First-principles data

Compound, Space group, System, Functional, Remark, Result
Li3PaSe4, P2/c, (100) surface, r2SCAN meta-GGA, -, surface energy 0.35 J/m²
yttrium copper oxide Y₂Cu₂O₅, Pna2₁, -, a study of an altermagnet's splitting in HSE06 (with r2SCAN+U's k-mesh correction), from a coarse k-mesh, mean altermagnetic splitting in HSE06 0.005 eV